Q: What does PET-OMAD-S+D3(BJ) (machine-learned potential) give for WMoSSe3 [#6]?
A: The volume is 18 Å³ per atom.

Task: estimate the MACE-MPA-0 (machine-learned potential) result for BaAuIn3 [#107].
Answer: volume 29 Å³ per atom